First-principles data

At the r2SCAN meta-GGA level, KHg$_4$Ga$_5$S$_{12}$ in P1, No. 1 shows a static dielectric constant of 13.0.

At the r2SCAN meta-GGA level, K3CuF6 in Ia-3 shows a shear modulus of 13 GPa and a Young's modulus of 35 GPa.

According to HSEsol, Mg$_2$ZnO$_3$ in Pnma, No. 62 has a calculated band gap of 4.48 eV.

At the r2SCAN meta-GGA level, ordered In$_{0.5}$Ga$_{0.5}$N in Pmc2$_1$, No. 26 shows a volume of 13.3 Å³ per atom.

According to r2SCAN meta-GGA, Ni2SbTe in P-3m1 has a density of 8.61 g/cm³, an energy above competing phases of 39 meV/atom, a cohesive energy of 3.73 eV/atom and a states at Fermi level of 0.55 per eV per atom.

According to r2SCAN meta-GGA, the (011) face of Gd$_8$AuGa$_7$O$_{24}$ in P$\bar{1}$, No. 2 has a surface energy of 1.26 J/m².

According to r2SCAN meta-GGA, Co2MnN3 in Imm2 has a density of 5.93 g/cm³, an energy above competing phases of 88 meV/atom, a cohesive energy of 4.62 eV/atom and a states at Fermi level of 0.27 per eV per atom.

According to r²SCAN+rVV10, half-Heusler LiMgSb has a formation energy of -0.47 eV per atom.

At the r2SCAN meta-GGA level, ScBC in P6$_3$/mmc, No. 194 shows a volume of 8.9 Å³ per atom.

At the r²SCAN+rVV10 level, α-GeSe in Pnma, No. 62 shows a shear modulus of 20 GPa and a Young's modulus of 49 GPa.

At the r2SCAN meta-GGA level, the (001) surface of Be2Sn3Se3S3Cl4 in P-1 shows a surface energy of 0.01 J/m².

According to r2SCAN meta-GGA, MnGaN2 in Pna21 has a formation energy of -0.42 eV per atom.

At the HSE06 hybrid DFT level, BiMg$_2$AlMo$_6$O$_{24}$ in Pc, No. 7 shows a calculated least direct gap of 3.15 eV.

At the r2SCAN meta-GGA level, Pd$_6$GaO$_8$ in Fm$\bar{3}$m, No. 225 shows a density of 6.70 g/cm³, an energy above competing phases of 48 meV/atom, a cohesive energy of 4.12 eV/atom and a states at Fermi level of 0.42 per eV per atom.

According to r²SCAN+rVV10, the (011) face of Nb$_3$S$_4$ in Pnnm, No. 58 has a surface energy of 1.56 J/m².

According to r2SCAN meta-GGA, Zr$_2$N in I4$_1$/amd, No. 141 has a bulk modulus of 169 GPa.

At the r2SCAN meta-GGA level, Sc$_3$Bi$_2$Se in Fddd, No. 70 shows a magnetic moment of 0.00 μB per atom.

At the r2SCAN meta-GGA level, Zn$_8$Ga$_3$CrO$_8$N$_4$ in P1, No. 1 shows a shear modulus of 47 GPa and a Young's modulus of 130 GPa.

According to HSE06 hybrid DFT, CaMgS$_2$ in R$\bar{3}$m, No. 166 has a calculated band gap of 3.79 eV.

According to r2SCAN meta-GGA, the (010) face of Ba$_2$Au$_2$Ge in Immm, No. 71 has a work function of 3.08 eV.

At the HSE06 hybrid DFT level, Mg$_5$FeGeO$_8$ in Immm, No. 71 shows a volume of 10.0 Å³ per atom.

According to r2SCAN meta-GGA, NiCuZn$_2$ in P4/mmm, No. 123 has a formation energy of -0.17 eV per atom.

At the r²SCAN+rVV10 level, orthorhombic LaYO$_3$ shows a formation energy of -3.82 eV per atom.

At the HSE06 hybrid DFT level, Mn$_2$CrMo$_2$O$_{12}$ in Pbcn, No. 60 shows a calculated least direct gap of 2.25 eV.

At the HSE06 hybrid DFT level, Na2Si7As6 in P21/m shows a calculated band gap of 1.17 eV.

At the r2SCAN meta-GGA level, the (20$\bar{1}$) face of FeRh$_6$B$_3$ in Cm, No. 8 shows a surface energy of 2.19 J/m².

At the DFT (PBEsol) level, RbSc$_8$Cl$_8$ in R$\bar{3}$m, No. 166 shows a shear modulus of 13 GPa and a Young's modulus of 33 GPa.

According to RPBE, the (100) face of cubic ZrC (slab: large) has an adsorption energy of O by RPBE of -0.06 eV.

At the r²SCAN+rVV10 level, VO(AsO$_4$) in P$\bar{1}$, No. 2 shows a formation energy of -1.90 eV per atom.

According to r²SCAN+U, Lu2CuO4 in I4/mmm has a largest atomic moment of 0.57 μB, a magnetisation of 0.00 T and a lead of parallel spins over the best other order of -176 meV per magnetic atom.

At the r²SCAN+U level, GaMoO3 in C2/c shows a largest atomic moment of 1.76 μB and a magnetisation of 0.00 T.

According to r2SCAN meta-GGA, Mn$_3$PtB$_4$ in Pmmm, No. 47 (element: Pt) has a surface energy of the lowest termination of the easiest face of 2.18 J/m².